Simulation summary

According to mBEEF, a (100)-oriented surface of tetragonal FeMnYSi<sub>2</sub> in I-4m2 (3.8 Å film) has a calculated VBM–CBM gap of 0.0 eV. At the N12 level, a (110)-oriented surface of monoclinic manganese gallate in C2/m (8.6 Å film) (remark: not the ground state) shows a calculated VBM–CBM gap of 0.4 eV. According to HISS, a (001)-oriented surface of monoclinic AgPt<sub>5</sub>Mg<sub>6</sub> in P2/m (6.8 Å film) has a calculated VBM–CBM gap of 0.0 eV. According to HISS, Zr2S3 in R-3 has a calculated VBM–CBM gap of 0.0 eV.